compound & space group & theory & E$_f$ [eV per atom] \\
\hline
Ba$_2$Cu$_3$S$_6$V & C2/c & MACE-MPA-0 (machine-learned potential) & -1.06 \\